Simulation summary

| formula | symmetry | system | theory | remark | result |
|---|---|---|---|---|---|
| GeSiO4 | P21 | - | PBE | doubtful: it includes the strain energy of another functional's geometry | ΔEf -2.1 eV per atom |
| GaIn₂AsSb₂ | Imm2 | - | r2SCAN | doubtful: it includes the strain energy of another functional's geometry | ΔEf -0.3 eV per atom |
| HfZrC2 | R-3m | - | PBE | - | cell volume per atom 13 A^3/atom |
| BiSbSe2Te | - | neutral Se-on-Te antisite (next to 2 Bi and 4 Sb) in a sheet, 20-atom cell | LDA | - | ionization potential 5.7 eV |
| indium gallium selenide (In₂GaSe₄) | - | neutral V_{In} center (4-fold site) in a sheet, 28-atom supercell, elemental reference states | revPBE | doubtful: it includes the strain energy of another functional's geometry | formation enthalpy -0.5 eV |
| SnO₂ (stannic oxide) | - | film with its surfaces parallel to the (001) planes, ~8 Å thick | PBEsol | - | EA 5.9 eV |
| Cu-Al compound CuAl₃ | P4/mmm | neutral Al_{Cu} center, 32-site supercell | r2SCAN+D3(BJ) | doubtful | near-Fermi-level density of states (DOS, window half-width ≈ 0.4 eV) 0.327 states/eV per atom |
| europium indium cadmium antimonide (EuInCdSb₂) | P3m1 | - | PBEsol | - | lattice parameter a 4.946 Å; unit-cell parameter c 6.887 Å; density 7.087 g/cc; mean nearest-neighbor separation 2.988 Å; average nearest-neighbor distance around Eu (CN = 12) 3.488 Å |
| Pt-Cu compound PtCu₂ | Immm | (010) face, film thickness 9.2 Å | PBE | - | near-Fermi-level density of states (DOS, window half-width ≈ 0.2 eV) 0.576 states/eV per atom |
| Ni-Al compound Ni₅Al₃ | Cmmm | Cu_{Ni} center (next to 6 Al and 7 Ni), -2% equibiaxial strain parallel to (001), a {110} plane of the underlying tetragonal lattice, Cu doping level 5% | PBEsol | - | lattice parameter a 6.449 Å; length of lattice vector b 7.241 Å; unit-cell parameter c 3.808 Å; average distance from the dopant site to its 13 nearest neighbors 2.562 Å; lattice volume change on a per-atom basis 0.358 % |
| copper indium aluminum oxide (Cu₃In₂AlO₆) | C2/m | - | MACE-MPA-0 (machine-learned potential) | without LO-TO splitting | ω_max(Γ) 635 cm^-1 |
| Ti3Pt2Pd3Si8 | Pm | - | PBEsol | - | lattice parameter a 5.062 Å; length of lattice vector b 8.254 Å; unit-cell parameter c 5.442 Å |